Computed values

With rev-vdW-DF2, we obtain for the band of the Si-O stretch of OH bonded to Si (mixed with the motion of the slab's own bonds; 4 modes per cell) on TMS-functionalized SiO2(101) (α-cristobalite, 2.4 OTMS and 2.4 OH per nm²) (simulation cell of 1.6 nm²) (remark: one of several forms of this termination) an average bond length for the stretching mode of 1.636 angstrom. Calculations on an O atom (bonded to 3 In and 1 Zn; to 2 In and 1 Zn without the defect; 2.94 Å from the defect) at an O vacancy holding one H (charge +1; as H on metal; the missing O was bonded to 3 In and 1 Zn; nearest metals In at 1.9 Å, Zn at 2.0 Å, In at 2.5 Å, In at 3.1 Å and Zn at 3.5 Å) in amorphous multicomponent oxide with In, Ga and Zn cations in a mole ratio of 4:2:3 with DFT-r2SCAN (remark: such values missed their lab check; a learned potential made the glass) yield a nuclear quadrupole coupling constant C_Q of ¹⁷O of -2.29 MHz and an EFG asymmetry parameter η of 0.80. Calculations on a Ga atom (neighbours O at 1.85, 1.87 and 1.92 Å; H at 1.60 Å; nearest metal Ga at 2.97 Å; 1.6 Å from the defect) at interstitial H (charge -1; as H on metal; nearest metals Ga at 1.6 Å, Zn at 2.0 Å, Ga at 2.8 Å, In at 3.0 Å and Ga at 3.3 Å) in InGaZnO4 (amorphous) with HSE06 ΔSCF on r2SCAN geometries (remark: not checked against measurements; a learned potential made the glass; usually not the lowest form at this charge; includes a lasting rearrangement of the glass; without the cell's charged background, about 0.2 eV higher per unit of positive charge) yield a XPS chemical shift ΔE_b of the Ga 2p level relative to its mean in the defect-free film of 0.02 eV. Calculations on Tl interstitial in hydrogenated amorphous silicon carbonitride (a-SiCN:H, 39 at.% H) (net charge 0, mean of per-cell minimum-energy sites) with PBEsol on r2SCAN geometries (remark: not checked against measurements; the glass is a bond-switching model) yield a formation energy with μ_Tl = E(bulk Tl) of 1.65 eV and a solution energy (atomic Tl reference) of -0.73 eV. Calculations on the ligand transfer F* + Hacac → acac* + HF, which hands acac to a top Al atom (originally bonded to 2 O and 2 F) on fluorinated α-phase Al2O3(0001) with 10.2 F per square nanometre (cell area 1.37 nm²) with rev-vdW-DF2//r2SCAN+rVV10 (remark: not checked against measurements; the starting site has a lower form) yield an E_ads of the reactant prior to reaction (more negative = stronger binding) of -1.59 eV, a ΔE_r from isolated reactants to desorbed products of -1.05 eV, a ΔE_rxn (separated reactants → adsorbed products, before desorption) of -1.47 eV and an E_des(product) of 0.42 eV. Calculations on the gas-phase reaction SnCl3(OiPr) → SnCl2(OiPr) + Cl with r2SCAN-D4//PBE0-D3(BJ) yield a bond-breaking enthalpy at 298 K of 341.7 kJ mol⁻¹. With PBEsol ΔSCF on r2SCAN geometries, we obtain for an O atom (bonded to 3 Al at 1.78 to 1.91 Å; 5.0 Å into the amorphous Al2O3 from the electrode's outer plane) in a stack of amorphous Al2O3 MIM capacitor with Ru(0001) electrodes (remark: atoms' shifts narrowly missed their lab check; one small model of the interface; the stack has a lower, rebuilt form; the shift's zero is unsure by a few tenths of an eV) a core-level shift (CLS) of O 1s from its mean binding energy in amorphous Al2O3 between 3 and 5.5 Å from the metal of -0.33 eV, an initial-state shift of the oxygen 1s binding energy from its average in the amorphous Al2O3 at distances of 3 to 5.5 Å from the metal of -0.40 eV and an electronic relaxation contribution to the O 1s BE shift vs. the average over oxygen atoms 3 to 5.5 Å from the metal in amorphous Al2O3 of 0.07 eV. Calculations on the reaction MoO2Cl2* + BH2* → MoO2Cl* + BH2Cl* on Mo(110) with r2SCAN+rVV10//rev-vdW-DF2 (remark: the same calculation in rev-vdW-DF2 missed its lab check; no saddle was found on the path) yield a ΔE_max of the proposed path vs. separately adsorbed reactants of 1.20 eV. With DFT-r2SCAN, we obtain for one N atom replacing one O atom in amorphous In-Zn oxide (In:Zn atomic ratio 1:5) (O site, d(O–Zn) = 1.95, 1.96, 1.96, 2.01 Å in the pristine structure) (remark: a learned potential made the glass; not checked against measurements, and a related check on crystals missed; one site in one model) an energy change on filling the oxygen vacancy from ½N2 (charge 0 before and -1 after, Fermi level at the conduction band edge, negative if favourable) of 0.43 eV and an energy change on filling the oxygen vacancy from ½N2 (charge +2 before and -1 after, Fermi level at the conduction band edge, negative if favourable) of 1.52 eV. With B2GP-PLYP-D3(BJ)//ωB97X-D3(BJ), we obtain for the gas-phase dissociative electron attachment e⁻ + SiCl2(NEt2) → SiCl2⁻ + NEt2 (remark: not checked against measurements) a 0 K thermochemical threshold energy of 1.17 eV. Calculations on an oxygen monovacancy (V_O) in monoclinic HfO2 (#14) (charge -1, spin 1/2, on the O site with 4 Hf at a mean 2.20 Å, about C1 symmetry, nucleus: Hf with 6 O at 2.02 to 2.29 Å, 3.27 Å from the atom with the most spin) with PBEsol on HSE06 geometries (remark: hardly checked against measurements for such a metal; the orbital term is left out, and may be large; the isotropic part lacks core polarization) yield an isotropic hyperfine coupling constant of ¹⁷⁷Hf of 4.77 MHz and a ¹⁷⁷Hf anisotropic hyperfine parameter b (A∥ = a + 2b) of 3.51 MHz. Calculations on 2,2,6,6-tetramethyl-3,5-heptanedione (enol) adsorbed on bare (111) face of copper (supercell area of 1.48 nm²) with r2SCAN+rVV10 yield a non-dissociative adsorption energy (negative if bound) of -1.01 eV.